Relaxed structures from a DFT study of one Cl2 molecule in amorphous TiSi2O6

They can include metastable forms, forms that only their symmetry keeps from distorting, and reference structures, such as a clean host or a free molecule. Many lattices were held, and may come from another functional. Learned potentials proposed many of the starting structures, and made any amorphous part.

A cell of the film (72 O, 24 Si and 12 Ti atoms), relaxed in r2SCAN+rVV10:
108
Lattice="11.795 0.0352 -0.0403 0.0325 11.7829 0.3446 -0.0397 0.3433 11.582" pbc="T T T"
O 5.897 0.893 0.138
Si 4.358 0.534 0.526
O 3.519 1.898 0.511
Si 5.553 5.438 0.471
O 10.835 1.631 0.643
Si 7.363 0.518 0.74
Si 9.493 2.523 0.716
Si 0.042 0.324 0.893
O 1.616 4.205 1.092
O 2.988 7.33 1.11
O 0.431 7.981 1.064
O 4.504 4.488 1.221
O 8.222 1.754 1.394
O 9.73 3.931 1.423
O 6.168 6.485 1.549
Ti 3.182 3.312 1.576
O 1.296 0.649 1.889
O 10.993 10.956 1.893
O 10.82 6.173 2.19
O 7.092 11.242 2.28
O 4.489 11.683 2.397
Si 11.728 7.471 2.476
Si 9.76 5.03 2.59
O 2.657 9.662 2.665
O 8.315 5.677 2.827
Ti 2.849 7.912 2.837
Si 6.811 6.211 3.01
O 3.314 2.708 3.221
O 10.847 8.629 3.172
Si 11.035 10.229 3.349
Si 5.816 11.33 3.304
O 1.28 7.156 3.382
Ti 2.135 11.269 3.42
O 5.872 5.135 3.776
O 10.253 4.299 3.947
O 6.863 7.583 3.88
O 4.254 7.659 3.946
O 6.007 0.746 4.026
O 5.638 9.934 4.064
O 0.618 10.587 4.152
O 9.812 10.714 4.254
O 3.051 0.234 4.37
Si 5.589 8.38 4.495
O 7.137 3.064 4.648
O 8.505 0.859 4.967
Ti 3.343 1.981 4.954
Si 5.949 4.118 5.027
Si 7.039 1.497 5.053
O 1.681 2.51 5.395
O 4.628 3.306 5.436
Si 10.479 4.869 5.426
O 11.347 6.272 5.477
Si 9.364 11.311 5.665
O 9.121 5.549 6.062
O 5.615 8.261 6.108
O 6.391 5.012 6.334
O 11.095 3.739 6.376
O 8.429 10.18 6.356
O 6.493 1.382 6.551
O 10.605 11.692 6.626
O 3.77 1.115 6.747
Ti 10.396 7.14 6.777
Ti 0.857 2.92 6.911
O 8.478 7.659 7.249
O 4.197 10.195 7.223
Ti 7.681 5.726 7.309
O 11.047 8.744 7.304
Si 5.25 9.01 7.498
Si 8.169 9.248 7.65
Si 11 0.361 7.779
O 0.395 1.406 7.793
O 2.003 3.989 7.805
Ti 5.456 1.764 8.013
Si 3.798 11.559 8.007
O 6.662 9.496 8.126
O 10.853 6.197 8.227
O 8.378 4.479 8.38
O 9.703 1.024 8.498
O 4.082 5.517 8.507
O 4.654 7.982 8.578
O 4.288 2.958 8.776
Si 3.245 4.173 8.826
Si 10.776 9.364 8.812
O 9.166 9.652 8.858
O 11.513 10.805 8.946
O 2.464 11.367 8.889
O 6.667 6.201 8.956
O 5.045 11.938 9.018
O 6.956 2.155 9.077
Si 5.071 6.565 9.219
Ti 8.499 1.637 9.675
O 11.18 8.283 9.928
Ti 10.976 6.423 9.998
Ti 8.014 4.944 10.133
O 2.58 4.337 10.304
O 11.677 4.764 10.511
O 9.238 6.164 10.541
Ti 2.072 11.077 10.63
O 8.967 3.204 10.732
O 4.851 6.598 10.817
O 1.984 9.276 10.779
O 1.318 6.64 10.873
O 8.231 0.445 11.029
Si 1.367 4.983 11.141
O 6.723 4.889 11.406
O 0.668 11.974 11.401
O 3.559 11.588 11.53
Si 1.69 8.01 11.719

A cell of the film with one added Cl2 (2 Cl, 72 O, 24 Si and 12 Ti atoms), relaxed in r2SCAN+rVV10:
110
Lattice="11.7657 0.1765 -0.2044 0.1759 11.9293 0.0032 -0.2019 0.0015 11.8138" pbc="T T T"
O 9.034 7.452 0.299
O 11.731 0.58 0.43
Si 7.586 8.27 0.406
O 7.019 2.152 0.5
O 10.202 10.56 0.578
O 3.552 2.427 0.752
O 9.712 2.52 0.844
Si 4.788 7.391 1.057
O 6.415 7.401 1.084
O 7.601 9.706 1.142
O 4.231 8.904 1.196
Ti 11.547 2.185 1.294
Ti 2.918 10.124 1.38
Si 8.319 2.068 1.47
Ti 8.937 10.69 1.813
O 8.33 0.453 1.894
Si 2.856 2.939 2.117
O 2.595 4.553 2.07
O 1.431 9.317 2.051
O 1.443 2.23 2.333
Cl 10.923 4.908 2.314
O 4.272 6.547 2.314
O 3.558 11.441 2.442
O 8.024 2.908 2.827
Si 2.958 5.846 2.948
O 11.09 8.262 2.923
O 1.722 6.888 3.008
O 10.919 1.619 3.067
O 3.987 2.649 3.248
Si 0.948 8.287 3.197
O 9.01 9.788 3.584
O 6.243 10.898 3.619
O 8.835 7.181 3.871
Si 9.899 8.39 4.009
Ti 4.453 11.228 3.974
Cl 11.448 4.967 4.226
Si 7.808 2.369 4.333
O 6.291 1.853 4.433
Si 10.497 1.171 4.532
O 3.34 5.418 4.451
Si 4.715 2.189 4.607
O 8.847 1.162 4.666
O 1.205 8.955 4.667
O 3.889 9.686 4.654
Ti 7.392 10.121 4.689
O 11.103 11.519 4.806
O 5.959 5.643 4.859
O 4.071 0.759 5.047
Ti 7.383 6.791 4.966
O 6.787 8.489 5.133
O 8.097 3.577 5.384
Si 4.559 5.03 5.438
O 10.475 8.752 5.492
O 4.62 3.423 5.648
O 11.052 2.026 5.811
Ti 0.122 9.98 5.825
Ti 2.95 9.316 6.189
O 7.392 11.034 6.222
O 8.293 6.264 6.404
O 1.688 10.591 6.475
O 2.451 7.652 6.749
Ti 8.542 4.512 6.841
O 4.19 5.67 6.87
O 10.319 4.26 7.249
O 1.551 5.246 7.388
O 4.18 9.736 7.423
Si 2.817 6.262 7.5
O 8.573 9.08 7.461
Ti 10.927 2.233 7.63
O 10.947 6.864 7.558
O 11.482 9.891 7.689
Si 7.751 10.457 7.708
Ti 10.229 8.46 7.866
O 11.408 0.55 8.109
O 7.277 4.393 8.112
Ti -0.043 5.118 8.247
O 9.253 2.113 8.356
O 8.649 11.549 8.465
O 6.458 10.164 8.573
Si 4.921 9.85 8.852
Si 0.28 10.897 8.929
O 0.315 3.032 8.966
O 3.133 6.503 9.068
O 1.877 10.885 9.088
Si 8.553 0.994 9.312
Si 7.063 5.193 9.504
O 5.731 6.089 9.48
O 8.393 6.118 9.727
O 9.933 8.245 9.653
O 4.694 8.503 9.693
O 4.378 11.081 9.744
O 7.111 1.564 9.752
Si 4.428 6.933 9.92
O 0.213 5.219 10.046
O 11.41 10.785 10.179
Si 2.891 11.495 10.191
O 2.637 1.161 10.319
Si 8.733 7.527 10.449
O 4.851 2.607 10.485
Si 0.741 3.706 10.451
O 2.377 3.711 10.474
O 9.394 0.629 10.642
O 7.335 8.424 10.578
O 6.996 4.098 10.675
Si 6.428 2.588 10.812
Si 3.316 2.486 10.966
Si 10.695 11.633 11.357
O 4.106 6.708 11.489
O 2.461 10.819 11.589
O 0.116 3.067 11.765

A cell of the film with one added Cl2 (2 Cl, 72 O, 24 Si and 12 Ti atoms), relaxed in r2SCAN+rVV10:
110
Lattice="11.7657 0.1765 -0.2044 0.1759 11.9293 0.0032 -0.2019 0.0015 11.8138" pbc="T T T"
O 9.056 7.567 0.089
O 11.744 0.538 0.397
O 7.028 2.277 0.542
Si 7.563 8.221 0.468
O 10.153 10.591 0.674
O 3.547 2.386 0.752
O 9.74 2.427 0.866
Si 4.859 7.31 1.09
O 6.493 7.268 1.213
O 4.363 8.847 1.199
Ti 11.572 2.121 1.312
O 7.625 9.619 1.257
Cl 10.223 5.709 1.422
Ti 3.063 10.085 1.373
Si 8.325 2.067 1.496
O 8.227 0.454 1.909
Ti 8.889 10.7 1.925
Si 2.865 2.883 2.127
O 2.569 4.494 2.087
O 1.566 9.284 2.055
O 4.251 6.483 2.313
O 1.478 2.127 2.358
O 3.763 11.4 2.395
Cl 11.114 4.517 2.751
O 8.105 2.913 2.864
O 11.141 8.343 2.944
Si 2.938 5.791 2.959
O 1.703 6.84 3.035
O 10.949 1.488 3.094
O 4.02 2.63 3.24
Si 1.011 8.289 3.2
O 6.429 10.815 3.649
O 9.079 9.833 3.715
O 8.867 7.227 3.912
Ti 4.625 11.18 3.948
Si 9.952 8.417 4.039
O 6.331 1.86 4.417
Si 7.852 2.361 4.358
O 3.335 5.371 4.462
Si 10.524 1.133 4.583
Si 4.749 2.158 4.595
O 3.966 9.655 4.586
O 8.868 1.135 4.715
O 1.297 8.956 4.667
O 5.946 5.627 4.926
Ti 7.445 10.108 4.902
O 11.14 11.497 4.927
O 4.136 0.706 5.001
Ti 7.363 6.804 4.951
O 6.723 8.46 5.146
O 8.139 3.581 5.401
Si 4.541 4.985 5.467
O 10.614 8.644 5.524
O 4.626 3.375 5.653
O 11.063 2.042 5.837
Ti 0.234 9.966 5.865
Ti 3.042 9.292 6.134
O 6.935 11.206 6.263
O 8.287 6.331 6.415
O 1.786 10.57 6.498
Ti 8.535 4.562 6.839
O 2.523 7.658 6.762
O 4.122 5.58 6.905
O 8.592 9.489 6.885
O 10.294 4.306 7.284
O 4.305 9.724 7.325
O 1.456 5.314 7.402
Si 2.781 6.248 7.525
Ti 10.116 8.56 7.599
Si 7.627 10.6 7.613
Ti 10.936 2.232 7.669
O 10.868 6.955 7.72
O 11.48 9.891 7.685
O 7.246 4.378 8.079
Ti 11.662 5.351 8.102
O 11.392 0.539 8.168
O 9.281 2.154 8.429
O 8.506 11.67 8.402
O 6.552 9.941 8.595
Si 4.961 9.799 8.798
O 0.303 3.039 8.991
Si 0.258 10.873 8.977
O 3.065 6.455 9.107
O 1.857 10.862 9.131
Si 8.526 1.037 9.341
O 9.409 8.572 9.3
Si 7.001 5.228 9.435
O 5.662 6.103 9.363
O 8.284 6.228 9.595
O 4.551 8.5 9.639
O 4.424 11.088 9.613
O 7.116 1.649 9.809
Si 4.383 6.924 9.906
O 0.188 5.205 10.103
O 11.365 10.713 10.211
Si 2.954 11.473 10.156
O 2.697 1.14 10.294
Si 8.487 7.681 10.269
O 4.855 2.675 10.513
Si 0.729 3.692 10.486
O 2.365 3.693 10.488
O 9.35 0.554 10.641
O 6.974 4.199 10.665
O 7.039 8.382 10.676
Si 6.429 2.683 10.85
Si 3.321 2.479 10.969
Si 10.658 11.589 11.385
O 4.201 6.671 11.492
O 2.628 10.779 11.576
O 0.137 3.026 11.802

A cell of the film with one added Cl2 (2 Cl, 72 O, 24 Si and 12 Ti atoms), relaxed in r2SCAN+rVV10:
110
Lattice="11.7657 0.1765 -0.2044 0.1759 11.9293 0.0032 -0.2019 0.0015 11.8138" pbc="T T T"
Cl 11.67 7.774 -0.113
O 9.055 7.634 0.161
O 11.701 0.504 0.417
Si 7.548 8.261 0.503
O 7.034 2.33 0.575
O 3.464 2.342 0.733
O 10.102 10.578 0.673
O 9.744 2.546 0.882
Si 4.885 7.306 1.057
O 4.347 8.832 1.069
O 7.562 9.697 1.229
Ti 11.546 2.098 1.276
O 6.507 7.315 1.294
Ti 3.07 10.076 1.353
Si 8.341 2.125 1.515
O 8.261 0.505 1.89
Ti 8.846 10.729 1.931
O 2.561 4.516 2.03
Si 2.816 2.9 2.1
O 1.599 9.336 2.146
O 4.229 6.51 2.273
O 1.398 2.214 2.366
O 3.827 11.34 2.4
O 8.128 2.937 2.903
Si 2.93 5.8 2.92
O 1.692 6.84 3.027
O 11.146 8.335 2.956
O 10.896 1.518 3.065
O 3.967 2.622 3.21
Si 1.015 8.29 3.228
O 9.067 9.821 3.7
O 6.459 10.801 3.672
O 8.875 7.206 3.879
Si 9.943 8.411 4.032
Ti 4.65 11.149 3.971
O 6.3 1.818 4.338
Si 7.826 2.315 4.36
O 3.339 5.355 4.411
Si 4.724 2.141 4.546
Si 10.501 1.111 4.55
O 3.975 9.636 4.627
O 8.84 1.077 4.695
O 1.289 8.907 4.723
O 5.953 5.618 4.856
Ti 7.372 6.787 4.921
Ti 7.467 10.104 4.939
O 11.146 11.476 4.869
O 4.111 0.697 4.978
O 6.757 8.449 5.157
Si 4.552 4.974 5.407
O 8.084 3.491 5.454
O 10.575 8.646 5.53
O 4.644 3.365 5.599
O 11.034 2.005 5.813
Ti 0.217 9.959 5.869
Ti 3.037 9.305 6.171
O 6.898 11.201 6.287
O 8.282 6.284 6.383
O 1.76 10.577 6.51
Ti 8.557 4.525 6.828
O 4.143 5.566 6.845
O 2.577 7.67 6.832
O 8.584 9.526 6.907
O 10.329 4.286 7.229
O 1.476 5.332 7.394
O 4.286 9.794 7.357
Si 2.829 6.224 7.524
Ti 10.945 2.204 7.644
Ti 10.095 8.561 7.62
Si 7.598 10.616 7.643
O 10.842 6.95 7.729
O 11.478 9.87 7.695
O 11.395 0.511 8.141
O 7.357 4.352 8.144
Ti 11.666 5.348 8.062
O 9.307 2.155 8.444
O 8.454 11.706 8.429
O 6.538 9.936 8.629
Si 4.944 9.803 8.829
O 0.341 2.999 8.937
Si 0.255 10.858 8.981
O 3.174 6.346 9.101
O 1.852 10.849 9.165
O 5.783 6.159 9.258
O 9.377 8.597 9.314
Si 8.512 1.072 9.36
Si 7.087 5.248 9.459
O 4.52 8.476 9.623
O 8.377 6.221 9.678
O 4.416 11.063 9.69
O 7.122 1.722 9.834
Si 4.483 6.886 9.87
O 0.149 5.151 10.061
O 2.712 1.177 10.208
O 11.325 10.724 10.202
Si 2.941 11.503 10.176
Si 8.509 7.692 10.33
Si 0.723 3.652 10.439
O 2.355 3.711 10.479
O 4.851 2.714 10.557
O 9.32 0.573 10.667
O 6.947 4.261 10.713
O 7.021 8.337 10.703
Si 6.425 2.736 10.885
Si 3.306 2.492 10.953
Cl 1.433 7.89 10.986
Si 10.613 11.571 11.388
O 4.367 6.595 11.455
O 2.584 10.928 11.637
O 0.127 2.964 11.743

A cell of the film with one added Cl2 (2 Cl, 72 O, 24 Si and 12 Ti atoms), relaxed in r2SCAN+rVV10:
110
Lattice="11.7657 0.1765 -0.2044 0.1759 11.9293 0.0032 -0.2019 0.0015 11.8138" pbc="T T T"
O 0.363 3.135 0.136
O 9.096 7.608 0.128
O 11.717 0.597 0.4
Si 7.597 8.243 0.478
O 7.028 2.378 0.586
O 3.351 2.249 0.716
O 10.176 10.609 0.708
O 9.746 2.546 0.89
Si 4.902 7.315 1.06
O 4.359 8.841 1.095
O 7.625 9.674 1.216
Ti 11.527 2.146 1.337
O 6.527 7.312 1.254
Ti 3.074 10.08 1.328
Si 8.332 2.126 1.513
O 8.251 0.5 1.839
Ti 8.877 10.732 1.926
O 2.636 4.506 2.005
O 1.587 9.267 2.029
Si 2.839 2.887 2.102
O 4.273 6.518 2.293
O 3.793 11.342 2.394
O 1.415 2.25 2.508
O 8.148 2.921 2.913
Si 2.971 5.791 2.915
O 11.159 8.293 2.916
O 1.718 6.816 3.001
O 10.875 1.539 3.102
O 4.054 2.589 3.135
Si 1.025 8.265 3.169
O 6.483 10.774 3.64
O 9.104 9.813 3.685
O 8.886 7.197 3.868
Ti 4.673 11.119 3.938
Si 9.967 8.39 4.007
O 6.307 1.776 4.303
Si 7.825 2.263 4.352
O 3.354 5.338 4.409
Si 4.743 2.113 4.511
O 8.78 0.959 4.618
Si 10.439 1.079 4.571
O 1.308 8.931 4.642
O 4.006 9.602 4.593
Cl 1.596 2.256 4.942
O 5.945 5.631 4.918
Ti 7.389 6.778 4.926
Ti 7.501 10.111 4.921
O 11.175 11.478 4.873
O 4.156 0.657 4.952
O 6.805 8.453 5.167
Si 4.548 4.948 5.428
O 8.097 3.406 5.474
O 10.612 8.634 5.504
O 4.67 3.337 5.564
Ti 0.243 9.939 5.838
O 10.764 1.974 5.891
Ti 3.057 9.253 6.126
O 6.919 11.2 6.268
O 8.318 6.235 6.354
O 1.793 10.527 6.488
O 2.554 7.609 6.739
Ti 8.561 4.476 6.83
Cl 1.863 2.158 6.948
O 4.083 5.479 6.878
O 8.616 9.537 6.906
O 10.33 4.3 7.269
O 4.303 9.694 7.331
O 1.426 5.328 7.474
Si 2.791 6.209 7.529
Ti 10.115 8.569 7.62
Si 7.614 10.622 7.629
Ti 10.936 2.236 7.701
O 10.837 6.953 7.742
O 11.48 9.896 7.687
O 7.304 4.374 8.108
O 11.375 0.545 8.214
Ti 11.64 5.361 8.177
O 8.447 11.719 8.431
O 9.278 2.18 8.476
O 6.551 9.929 8.6
Si 4.959 9.797 8.802
Si 0.25 10.87 8.989
O 3.126 6.438 9.097
O 1.851 10.842 9.125
O 0.16 3.099 9.163
O 5.732 6.176 9.269
O 9.425 8.592 9.322
Si 8.499 1.076 9.376
Si 7.044 5.266 9.43
O 8.349 6.226 9.631
O 4.423 11.103 9.59
O 4.542 8.52 9.672
O 7.102 1.707 9.864
Si 4.443 6.929 9.884
Si 2.95 11.5 10.117
O 2.687 1.177 10.156
O 0.197 5.297 10.183
O 11.368 10.729 10.235
Si 8.532 7.682 10.311
O 2.33 3.721 10.512
O 4.82 2.706 10.601
Si 0.694 3.777 10.587
O 9.325 0.566 10.672
O 6.915 4.268 10.679
O 7.056 8.351 10.684
Si 3.264 2.475 10.947
Si 6.402 2.747 10.89
Si 10.645 11.604 11.399
O 4.31 6.622 11.467
O 2.63 10.883 11.574

A cell of the film with one added Cl2 (2 Cl, 72 O, 24 Si and 12 Ti atoms), relaxed in r2SCAN+rVV10:
110
Lattice="11.7657 0.1765 -0.2044 0.1759 11.9293 0.0032 -0.2019 0.0015 11.8138" pbc="T T T"
O 9.037 7.624 0.444
O 7.111 2.019 0.512
Si 7.57 8.407 0.456
O 10.22 10.528 0.536
O 0.055 0.28 0.651
O 3.405 2.343 0.755
O 9.772 2.577 0.918
O 7.563 9.924 1.017
Si 4.823 7.803 1.086
Ti 11.581 2.089 1.249
O 6.433 7.617 1.282
Si 8.381 2.065 1.519
Ti 2.788 10.215 1.541
O 4.31 9.251 1.59
Ti 8.977 10.695 1.788
O 8.459 0.462 1.974
O 4.109 6.761 2.088
Si 2.862 2.886 2.173
O 1.377 9.284 2.207
O 2.769 4.497 2.333
O 1.368 2.349 2.373
O 3.329 11.667 2.478
O 7.984 2.92 2.843
Si 2.994 5.954 2.946
O 10.941 1.456 2.99
O 1.611 6.797 3.04
O 11.016 8.189 2.968
O 4.039 2.444 3.202
Si 0.87 8.204 3.287
O 8.9 9.687 3.497
O 6.129 10.972 3.667
O 8.762 7.089 3.903
Ti 4.332 11.345 3.95
Si 9.793 8.328 4.008
Si 7.813 2.426 4.373
Si 10.486 1.079 4.461
O 3.499 5.779 4.465
O 3.666 9.807 4.545
O 6.296 1.938 4.571
Si 4.703 2.207 4.65
Ti 7.337 10.123 4.626
O 8.857 1.221 4.663
O 10.957 11.396 4.736
O 1.091 8.81 4.792
O 6.052 5.604 4.924
O 4.067 0.79 5.149
Ti 7.391 6.812 5.096
O 6.751 8.518 5.176
O 8.136 3.633 5.415
Si 4.585 5.132 5.46
O 10.291 8.705 5.512
O 4.464 3.52 5.561
Ti 11.74 10.083 5.638
O 11.149 1.918 5.695
O 7.719 11.021 6.113
Ti 2.872 9.473 6.167
O 8.336 6.287 6.525
O 1.5 10.637 6.453
Ti 8.613 4.516 6.895
O 4.275 5.727 6.923
O 2.636 7.814 6.869
O 10.403 4.212 7.121
O 4.147 10.209 7.207
Ti 10.97 2.125 7.501
O 1.67 5.405 7.469
Si 2.953 6.397 7.594
O 10.927 6.797 7.611
O 8.455 9.033 7.635
O 11.383 9.783 7.685
Si 7.853 10.537 7.667
Ti 10.128 8.364 7.923
O 11.438 0.449 8.044
Ti 0.028 5.065 8.164
O 9.319 2.1 8.305
O 7.437 4.387 8.258
O 6.439 10.664 8.384
O 8.832 11.525 8.469
Si 5.001 9.993 8.557
O 0.377 2.896 8.765
O 5.159 8.421 8.795
Si 0.263 10.788 8.88
O 3.325 6.653 9.148
O 1.855 10.65 9.064
Si 8.666 0.987 9.299
O 5.87 6.118 9.615
O 7.207 1.512 9.736
Si 7.121 5.128 9.66
O 9.915 8.139 9.72
Si 4.714 7.225 9.769
O 4.331 10.68 9.852
O 0.206 4.985 9.963
O 8.451 5.979 10.08
O 11.401 10.723 10.142
O 2.381 3.291 10.236
Si 0.76 3.454 10.297
Si 2.845 11.131 10.255
O 2.634 0.783 10.481
O 9.513 0.677 10.645
O 4.853 2.198 10.572
Si 8.734 7.484 10.597
O 7.311 8.367 10.62
O 6.793 3.982 10.737
Si 6.427 2.407 10.838
Si 3.287 2.172 10.979
O 4.422 7.763 11.28
Si 10.75 11.585 11.335
O 0.14 2.836 11.622
Cl 4.06 5.006 11.65
O 2.343 10.419 11.607
Cl 2.24 5.789 11.672

A cell of the film with one added Cl2 (2 Cl, 72 O, 24 Si and 12 Ti atoms), relaxed in r2SCAN+rVV10:
110
Lattice="11.7657 0.1765 -0.2044 0.1759 11.9293 0.0032 -0.2019 0.0015 11.8138" pbc="T T T"
O 8.966 7.65 -0.027
O 11.678 0.475 0.394
Si 7.473 8.292 0.355
O 7.005 2.388 0.597
O 10.115 10.502 0.593
O 3.394 2.34 0.707
O 9.716 2.483 0.84
O 6.358 7.338 1.018
Si 4.729 7.351 1.02
O 4.241 8.885 1.145
O 7.545 9.635 1.231
Ti 11.514 2.068 1.267
Ti 2.967 10.14 1.295
Si 8.323 2.044 1.485
Cl 8.565 5.328 1.661
O 8.227 0.415 1.761
Ti 8.867 10.66 1.857
O 2.546 4.516 2.022
O 1.48 9.299 1.958
Si 2.774 2.896 2.088
O 4.211 6.524 2.293
O 1.355 2.215 2.372
O 3.676 11.407 2.363
O 8.159 2.731 2.933
Cl 7.037 5.265 2.919
Si 2.898 5.803 2.918
O 11.101 8.332 2.886
O 1.661 6.849 2.968
O 10.834 1.506 3.057
Si 0.966 8.299 3.118
O 3.936 2.607 3.185
O 6.39 10.832 3.584
O 9.072 9.858 3.665
O 8.873 7.264 3.938
Ti 4.579 11.152 3.892
Si 9.94 8.446 4.008
O 6.232 1.771 4.34
Si 7.777 2.191 4.395
O 3.261 5.346 4.42
Si 4.657 2.112 4.538
O 3.957 9.607 4.513
Si 10.453 1.103 4.55
O 1.28 8.97 4.578
O 8.793 0.953 4.728
Ti 7.418 10.133 4.839
O 4.031 0.668 4.947
Ti 7.304 6.79 4.881
O 11.181 11.505 4.863
O 5.788 5.7 5.093
O 6.715 8.482 5.06
O 8.015 3.384 5.471
Si 4.407 4.943 5.491
O 10.624 8.678 5.484
O 4.563 3.331 5.592
O 10.934 2.04 5.804
Ti 0.244 9.968 5.811
Ti 3.008 9.212 6.039
O 6.841 11.208 6.205
O 8.228 6.231 6.316
O 1.81 10.528 6.444
O 2.423 7.584 6.646
Ti 8.396 4.492 6.822
O 8.579 9.565 6.794
O 3.909 5.428 6.939
O 10.161 4.284 7.294
O 4.239 9.589 7.269
O 1.272 5.31 7.391
Si 2.615 6.216 7.494
Ti 10.08 8.611 7.532
Si 7.544 10.6 7.546
Ti 10.83 2.228 7.64
O 11.482 9.898 7.634
O 10.735 6.968 7.701
O 11.306 0.535 8.118
O 7.103 4.402 8.07
Ti 11.497 5.356 8.104
O 9.184 2.134 8.423
O 8.329 11.683 8.412
O 6.487 9.832 8.462
Si 4.903 9.736 8.73
Si 0.233 10.89 8.923
O 0.216 3.013 8.96
O 2.897 6.502 9.064
O 1.831 10.925 9.055
O 9.335 8.663 9.21
Si 8.433 1.031 9.351
Si 6.887 5.283 9.41
O 5.496 6.079 9.386
O 8.13 6.34 9.486
O 4.407 11.074 9.492
O 4.452 8.495 9.64
O 7.066 1.683 9.889
Si 4.215 6.923 9.886
O 0.059 5.17 10.102
Si 2.959 11.513 10.057
O 2.754 1.183 10.165
Si 8.389 7.784 10.168
O 11.361 10.705 10.16
Si 0.652 3.667 10.445
O 2.289 3.708 10.445
O 9.307 0.516 10.611
O 4.823 2.796 10.583
O 6.96 8.523 10.575
O 6.966 4.269 10.657
Si 3.273 2.515 10.931
Si 6.402 2.766 10.893
Si 10.612 11.533 11.337
O 3.979 6.681 11.469
O 2.619 10.863 11.494
O 0.092 2.965 11.761

A cell of the film (72 O, 24 Si and 12 Ti atoms), relaxed in r2SCAN+rVV10:
108
Lattice="11.7657 0.1765 -0.2044 0.1759 11.9293 0.0032 -0.2019 0.0015 11.8138" pbc="T T T"
O 9.019 7.484 0.318
O 11.732 0.54 0.436
Si 7.57 8.3 0.4
O 7.059 2.149 0.51
O 10.18 10.543 0.544
O 3.535 2.402 0.75
O 9.749 2.577 0.886
Si 4.769 7.43 1.055
O 6.397 7.428 1.071
O 7.576 9.741 1.133
O 4.237 8.954 1.169
Ti 11.564 2.154 1.27
Ti 2.896 10.136 1.377
Si 8.354 2.089 1.487
Ti 8.935 10.693 1.801
O 8.381 0.468 1.894
O 2.643 4.564 2.044
O 1.44 9.267 2.041
Si 2.86 2.946 2.111
O 1.427 2.282 2.341
O 4.238 6.619 2.329
O 3.519 11.443 2.458
O 8.031 2.918 2.844
Si 2.955 5.852 2.949
O 11.075 8.255 2.92
O 1.672 6.837 3.042
O 10.931 1.6 3.053
O 3.982 2.636 3.246
Si 0.933 8.26 3.199
O 8.996 9.779 3.569
O 6.23 10.903 3.624
O 8.836 7.165 3.887
Si 9.886 8.388 4.006
Ti 4.439 11.227 3.977
Si 7.806 2.365 4.344
O 6.29 1.845 4.428
O 3.348 5.406 4.444
Si 10.501 1.167 4.519
Si 4.715 2.183 4.606
O 8.851 1.16 4.662
O 1.196 8.947 4.66
O 3.888 9.681 4.66
Ti 7.388 10.124 4.685
O 11.1 11.516 4.803
O 5.963 5.641 4.855
Ti 7.385 6.788 4.984
O 4.07 0.755 5.056
O 6.793 8.493 5.141
O 8.083 3.562 5.411
Si 4.564 5.026 5.436
O 10.46 8.756 5.487
O 4.625 3.419 5.645
O 11.059 2.04 5.786
Ti 0.114 9.973 5.819
Ti 2.945 9.313 6.193
O 7.428 11.031 6.221
O 8.284 6.25 6.423
O 1.681 10.585 6.47
O 2.453 7.646 6.745
Ti 8.531 4.498 6.867
O 4.199 5.671 6.867
O 10.314 4.258 7.245
O 1.565 5.239 7.393
O 4.167 9.737 7.433
Si 2.825 6.259 7.5
O 8.573 9.07 7.491
Ti 10.931 2.233 7.606
O 10.952 6.863 7.558
O 11.483 9.882 7.682
Si 7.76 10.456 7.715
Ti 10.233 8.454 7.884
O 11.402 0.543 8.077
O 7.271 4.394 8.144
Ti -0.037 5.111 8.23
O 9.253 2.112 8.338
O 8.654 11.545 8.483
O 6.449 10.185 8.559
O 0.332 3.014 8.94
Si 4.92 9.85 8.855
Si 0.279 10.898 8.909
O 3.138 6.507 9.067
O 1.875 10.891 9.082
Si 8.56 1.002 9.309
Si 7.067 5.197 9.535
O 5.727 6.079 9.52
O 9.951 8.238 9.673
O 4.711 8.498 9.691
O 7.121 1.572 9.755
O 8.391 6.13 9.751
O 4.372 11.067 9.762
Si 4.423 6.935 9.932
O 0.211 5.193 10.031
O 11.4 10.786 10.156
Si 2.885 11.498 10.19
O 2.651 1.167 10.296
Si 0.752 3.684 10.429
O 4.868 2.609 10.512
O 2.39 3.709 10.464
Si 8.737 7.54 10.467
O 9.411 0.658 10.643
O 7.345 8.451 10.571
O 7.013 4.101 10.704
Si 6.448 2.59 10.828
Si 3.325 2.484 10.963
Si 10.688 11.621 11.341
O 4.075 6.73 11.5
O 2.431 10.846 11.592
O 0.139 3.017 11.736
